Computed values

compound  symmetry  case  functional  result  measured
ZrGeSi2O8  C2/m  at 2 GPa  DFT (r2SCAN)  me* 1.11 mₑ  -
InLiSe₂  #115  -  PBEsol0  theoretical lowest direct bandgap 2.585 eV  InLiSe2 (Pna21): band gap = 2.85 eV
NbVO₂F₃  #2  -  PBE+U  atomic volume 12.7 Å³/atom  -
Mg₄CuP₃  #187  at 1 GPa  DFT-PBEsol  theoretical bandgap 0.00 eV  -